Computed values

BAs (space group F-43m), under (110)[1-10] shear, all other stress components relaxed
functional: DFT-r2SCAN
remark: not checked against measurements; another distortion may set in much earlier
engineering shear strain at peak shear stress: 42 %